Simulation summary

Formula & Space group & Case & Functional & Remark & Surface energy γ [J/m2] \\
\hline
intermetallic LiMoOsAl & F$\bar{4}$3m, #216 & (110) facet, 10.6 Å thick film & MS-PBEl & doubtful: it includes the strain energy of another functional's geometry & 2.46 \\
MgRh2Zn2 & P4/mbm & (100) surface, 3.4 Å film & HSE06 & doubtful: it includes the strain energy of another functional's geometry & 1.28 \\
intermetallic Zr$_4$ZnIn & C2/m, #12 & (110) facet, 10.9 Å thick film & HSE06 & doubtful: it includes the strain energy of another functional's geometry & 1.64 \\
manganese palladium phosphide (MnPdP) & P4/nmm, #129 & (100) facet, 7.3 Å thick film & PET-OMat-S (machine-learned potential) & - & 1.33 \\
intermetallic In$_6$GaBi$_2$ & C2/m, #12 & (110) facet, 9.3 Å thick film & HSE06 & doubtful: it includes the strain energy of another functional's geometry & 0.34 \\
gold tin antimonide (Au$_2$SnSb) & R3m, #160 & (11$\bar{2}$0) facet, 8.3 Å thick film & HSE06 & doubtful: it includes the strain energy of another functional's geometry & 0.34 \\
intermetallic V$_2$Mo$_2$Al$_3$ & R$\bar{3}$m, #166 & (0001) facet, 18.4 Å thick film & SCAN+rVV10 & doubtful: it includes the strain energy of another functional's geometry & 2.43 \\
Hf2Zn & I4/mmm & (100) surface, 9.6 Å film & HSE06 & doubtful: it includes the strain energy of another functional's geometry & 2.04 \\
Fe$_2$Co$_4$CGe$_2$ & I4/mmm, #139 & (101) facet, 8.3 Å thick film & PET-OMat-S (machine-learned potential) & - & 1.60 \\
intermetallic Pt$_3$Pd & P6$_3$/mmc, #194 & (10$\bar{1}$0) facet, 9.4 Å thick film & MACE-MPA-0 (machine-learned potential) & - & 1.42 \\
strontium mercury germanide (Sr$_2$HgGe) & Fm$\bar{3}$m, #225 & (110) facet, 13.6 Å thick film & PET-OMAD-S (machine-learned potential) & - & 0.51 \\
intermetallic Sc$_3$TiIr$_4$ & P4/mmm, #123 & (110) facet, 10.9 Å thick film & BLYP & doubtful: it includes the strain energy of another functional's geometry & 1.44 \\
ScGeTaO$_6$ & P4$_2$nm, #102 & (100) facet, 7.0 Å thick film & GAM & doubtful: it includes the strain energy of another functional's geometry & 0.81 \\
Ge5Si3C2 & Imm2 & (010) surface, 5.4 Å film & r2SCAN+SOC & doubtful: it includes the strain energy of another functional's geometry & 1.05 \\
intermetallic Ti$_8$Nb & I4/mmm, #139 & (110) facet, 6.1 Å thick film & PET-OMAD-S (machine-learned potential) & - & 1.64 \\
La3FeC3 & Cmcm & (010) surface, 10.6 Å film & r2SCAN & doubtful & 0.86 \\
scandium monoselenide & P6$_3$/mmc, #194 & (11$\bar{2}$0) facet, 3.7 Å thick film & PET-MAD-S 1.6 (machine-learned potential) & - & 0.75 \\
intermetallic PtAg$_3$ & I4/mmm, #139 & (100) facet, 6.1 Å thick film & HSE12s+SOC & doubtful: it includes the strain energy of another functional's geometry & 1.06 \\
Cd4HgSe5 & R3m & (11-20) surface, 8.6 Å film & LDA & doubtful: it includes the strain energy of another functional's geometry & 0.43 \\
intermetallic Au$_5$Cu & P4/mmm, #123 & (110) facet, 4.0 Å thick film & HISS & doubtful: it includes the strain energy of another functional's geometry & 1.12 \\
intermetallic VNi$_3$ & Pmmn, #59 & (100) facet, 8.1 Å thick film & SOGGA & - & 2.71 \\
ordered BaS$_{0.25}$Se$_{0.75}$ & R$\bar{3}$m, #166 & (11$\bar{2}$0) facet, 4.6 Å thick film & HSE06 & - & 0.52 \\
MgHg$_4$STe$_4$ & I$\bar{4}$m2, #119 & (100) facet, 9.1 Å thick film & r2SCAN & - & 0.18 \\
intermetallic Ti$_3$Fe$_2$Pd & P4/mmm, #123 & (110) facet, 4.1 Å thick film & r2SCAN+rVV10 & - & 2.49 \\